DFT results

Within BEEF-vdW on rescaled rev-vdW-DF2 geometries, P_Al in RhAl(110) (Al/Rh-terminated, site depth 4.3 Å) (remark: the same calculation in rev-vdW-DF2 missed its lab check on pure metals) is found to have a substitution energy (P taken from gaseous PH3 minus 3/2 H2, Al returned to solid Al) of 2.00 eV.
Sb at the P position (Sb_P) in zinc-blende BP (neutral, 1e20 defects/cm³) was studied in r²SCAN + T-matrix and Boltzmann transport (remark: this method missed its lab check), where its mean phonon-defect scattering rate from the mass change alone (1.5 THz) equals 0.35 ns⁻¹, its mean phonon-defect scattering rate from the mass change alone (2 THz) equals 1.3 ns⁻¹, its mean phonon-defect scattering rate from the mass change alone (3 THz) equals 11 ns⁻¹, its mean phonon-defect scattering rate from the mass change alone (4 THz) equals 110 ns⁻¹, its mean phonon-defect scattering rate from the mass change alone (6 THz) equals 170 ns⁻¹ and its mean phonon-defect scattering rate from the mass change alone (8 THz) equals 79 ns⁻¹.
gaseous [B(OtBu)3]2 was studied in PBE0-D3(BJ), where its dipole moment equals 0.00 D, its HOMO energy equals -7.78 eV, its computed HOMO-LUMO gap equals 7.54 eV, its zero-point energy equals 2024.0 kJ/mol, its standard entropy at 298 K equals 974 J/(mol K) and its harmonic wavenumber of the strongest infrared band equals 1419 cm-1.
Within r²SCAN+rVV10, a C atom (in a molecule with no bond to the surface; bonded to 2 H, O and C) of intact adsorbed EtOH on Si(100)-(2×1), with one OH and one H on each dimer, and every OH on the same side of the row (coverage 0.85 per nm²) is found to have a shortest bond length C-H of 1.09 Å, a longest bond length C-H of 1.10 Å, a bond length C-O of 1.43 Å, a bond length C-C of 1.51 Å and a height above the adsorbate-free surface's top heavy atom of 1.3 Å.
A surface Hf atom (bonded to 5 O, and to Cl of the adsorbate; 0.8 Å below the adsorbate-free surface's top heavy atom; Hf-O 1.93 to 2.33 Å, Hf-adsorbate Cl 2.77 Å; one of 2 alike) beside reacted BCl3 (split into BCl2 (on Hf and O) and Cl (on Hf)) on bare monoclinic HfO2(001) (coverage 0.95 per nm²) was studied in r²SCAN ΔSCF on r²SCAN+rVV10 geometries (remark: its lab check passed, but had no case like this; the surface is metastable, as it has a lower form; its calibration, in a metal, may not carry over; other products may be lower; less sure for a transition metal in a compound), where its core-level Hf 4f7/2 binding energy (from the vacuum level of the adsorbate-free surface, calibrated to one measured line) equals 22.40 eV.
wz-AlN:Zn,Zr with 8.33% Zn and 8.33% Zr as percentages of all cation sites ((0001) film at +3% biaxial strain, one quasi-random Al40Zn4Zr4N48 cell, single domain) was studied in r²SCAN+rVV10, where its clamped-ion piezoelectric constant e33 equals -0.35 C/m², its internal-strain part of the piezoelectric constant e33 equals 2.88 C/m² and its clamped-ion elastic constant C33 equals 388 GPa.
H2PO4⁻ attack on a Si(OH)2F-OSiH3 cluster representing SiO2 with Si–O bond rupture in aqueous medium (3 further explicit waters, etchant at 1 mol/L, associative path) was studied in r²SCAN-D4/SMD//B3LYP-D4 (remark: this method missed its lab check; the change with temperature is unreliable), where its log10 of the Eyring rate per bond in s⁻¹ (80 °C, 1 mol/L of etchant) equals 5.2 and its log10 of the Eyring rate per bond in s⁻¹ (160 °C, 1 mol/L of etchant) equals 4.7.
Within transition-state theory on r²SCAN+rVV10, the reaction HfCl4 → HfCl3* + Cl* at a full inhibitor layer of trimethoxy(propyl)silane (bound by Si(nPr)(OMe)3 → SiC5H13O2* + CH3O*; 1.3 per nm²) on bare C54 TiSi2(001) surface (1.57 nm² cell, gas at 10 Pa) (remark: not checked against measurements; from a constrained structure, not a true saddle; the inhibitors move aside, over an unknown barrier; the slab has a lower form; with estimated vibrations) is found to have a log10 of the net rate per site in s⁻¹, ignoring competing reactions (150 °C) of 4.2, a log10 of the net rate per site in s⁻¹, ignoring competing reactions (250 °C) of 4.1 and a log10 of the net rate per site in s⁻¹, ignoring competing reactions (350 °C) of 4.1.
The V_Mo–H complex in MoC [P-6m2, #187] (H next to 1 C) was studied in r2SCAN meta-GGA (remark: not checked against measurements), where its binding energy of interstitial H to the vacancy (positive if they attract, without zero-point energy) equals 0.93 eV and its binding energy of interstitial H to the vacancy (positive if they attract, with zero-point energy) equals 0.95 eV.
The reaction Zr* + 4 F* + 2 SiCl4(g) → Zr vacancy + ZrF2Cl2(g) + 2 SiFCl3(g) at a top Zr atom (originally bonded to 6 F) on ZrF4(100) in the β phase (1.54 nm² cell) was studied in HSE06-D3(BJ)//r²SCAN+rVV10 (remark: r2SCAN+rVV10 missed its lab check on which materials etch), where its overall reaction energy per atom removed equals 2.52 eV.
Within ωB97X-D3(BJ), gaseous TiI3⁺ (singlet, cation of: titanium triiodide) is found to have a Hirshfeld charge on the Ti atom of 0.49 e and a Hirshfeld charge on each I atom of 0.17 e.
Within rev-vdW-DF2, an ordered monolayer of the thiol C6H5F9S (R-SH → RS* + H*, R = 1H,1H,2H,2H-perfluorohexyl, H* on a surface anion) on bare α-Al2O3(0001) (3.41 molecules per nm², 2 per cell) (remark: not checked against measurements) is found to have a reaction energy per molecule (from the uncoated surface and the gas, negative if favourable) of -1.95 eV and a reaction energy per area (from the uncoated surface and the gas, negative if favourable) of -6.6 eV/nm².
the chlorine–lanthanum neutral-atom pair in isolation (lowest electronic state found, spin-unrestricted) was studied in scalar-relativistic PBE0 (remark: unlike r2SCAN's), where its net number of unpaired spins (1.3 Å apart) equals 2, its net number of unpaired spins (1.6 Å apart) equals 0.00, its net number of unpaired spins (2 Å apart) equals 0.00 and its net number of unpaired spins (2.2 Å apart) equals 0.00.
A Zn atom (neighbours O at 1.94, 1.99 and 2.02 Å; H at 1.65 Å; nearest metal Zn at 2.92 Å; 1.65 Å from the defect) at interstitial H (charge -1; as H on metal; nearest metals Zn at 1.7 Å, Zn at 1.7 Å, Ga at 3.3 Å, Zn at 3.5 Å and In at 3.7 Å) in low-density a-InGaZnO4 (ρ = 5.53 g/cm³) was studied in HSE06 ΔSCF on r²SCAN geometries (remark: not checked against measurements; a learned potential made the glass; usually not the lowest form at this charge; without the cell's charged background, about 0.2 eV higher per unit of positive charge), where its core-level Zn 2p binding-energy shift (relative to its element's mean in the defect-free film) equals -0.32 eV.
the ligand exchange [Ru(H2O)6]²⁺ + C3H2O4²⁻ ⇄ [Ru(C3H2O4)(H2O)4]⁰ + 2 H2O in aqueous medium (ligand, in any protonation state: malonate) was studied in ωB97M-V/SMD//B3LYP-D4 with 12 explicit outer waters (remark: this method missed its lab check; the method's mean absolute error on like measurements is 1.8 log units; a structure keeps a stray imaginary mode), where its log10 of the binding constant at 25 °C equals 8.3 and its standard Gibbs energy of reaction at 25 °C equals -47.4 kJ/mol.
the aqueous cleavage of the Sn-O bond of Sn(CH3)(OH)2-OSn(OH)2CH3 (a cluster model of a tin-oxo resist) by Cl⁻ (3 further explicit waters, etchant at 1 mol/L, a path on which the metal first binds the new group) was studied in ωB97M-V/C-PCM//B3LYP-D4 (remark: this method missed its lab check; the change with temperature is unreliable; the metal has fewer neighbors than in many solids, so may react far more easily than its film; the metal may hold too few waters; ωB97M-V's barriers on metals are below measured ones; forms with a further bridge, which can be much lower, were left out), where its log10 of the Eyring rate per bond in s⁻¹ (80 °C, 1 mol/L of etchant) equals 7.7.
Al at a substitutional site (Al_C) in C [Fd-3m, #227] (net spin 1 μB at charge 0 and 0 μB at charge -1) was studied in r2SCAN meta-GGA (remark: such values missed their lab check), where its emission width at 0 K (electron capture at charge 0) equals 0.26 eV.
gaseous Rh(SiH3)(CO)3 (name: tricarbonyl(silyl)rhodium) was studied in ωB97M-V//ωB97X-D3(BJ), where its share of the extra electron's orbital in the relaxed anion that lies outside the free atoms' occupied shells equals 5 % and its root-mean-square radius of the extra electron's orbital in the relaxed anion equals 2.3 Å.
[Fe(C6H5O7)(H2O)3]⁻ in aqueous solution (octahedral, quintet, ligand bound by 1 alcohol OH and 2 carboxyl O, protonated at coordinated alcohol O; ligand, in any protonation state: citrate) was studied in B3LYP-D4/C-PCM with no outer waters, where its shortest bond length from Fe to the ligand's carboxyl O equals 2.058 Å, its longest bond length from Fe to the ligand's carboxyl O equals 2.105 Å, its bond length from Fe to the ligand's alcohol OH equals 2.151 Å, its shortest bond length from Fe to water equals 2.170 Å and its longest bond length from Fe to water equals 2.193 Å.
Within scalar-relativistic MP2, the manganese–strontium neutral-atom pair in isolation (lowest electronic state found, head-on collision, by centre-of-mass energy) (remark: not checked against measurements; less sure, as one determinant describes the pair poorly) is found to have a distance of closest approach (at 3 eV) of 2.327 Å.
Within r²SCAN+rVV10, P21/c HfO2 co-doped with 3.12% Nb on the cation sublattice and 1.56% N on the anion sublattice (stress-free, one quasi-random Hf31NbO63N cell) is found to have a mean static permittivity (at fixed strain) of 17.8, a lowest principal static permittivity (at fixed strain) of 14.4, a middle principal static permittivity (at fixed strain) of 18.8 and a highest principal static permittivity (at fixed strain) of 20.3.
The single Shockley stacking fault (3,1) on (0001) in SiC [P63mc] (4H polytype, Zhdanov numbers counted towards the Si face, with 10×10²⁰ free electrons per cm³) was studied in LDA on r²SCAN geometries (remark: not checked against measurements), where its fault energy equals -34.0 mJ/m².
H atoms randomly occupying interstitial sites in W [Im-3m, #229] (6.0 per 100 lattice sites) was studied in DFT (PBEsol), where its typical distance from H to the nearest H equals 3.72 Å, its typical distance from H to the nearest W equals 1.83 Å and its typical distance from W to the nearest W equals 2.70 Å.
Within r2SCAN meta-GGA, substitutional N on the O site in amorphous Ga-Zn-O (Ga:Zn = 1:2) (at an O site originally bonded to Ga at 1.85 Å, Zn at 1.97 Å, Zn at 2.02 Å, Zn at 2.12 Å) (remark: a learned potential made the glass; not checked against measurements, and a related check on crystals missed; the RPA puts such levels lower in energy; one site in one model) is found to have a transition level below conduction band (+1/-1) of 0.90 eV.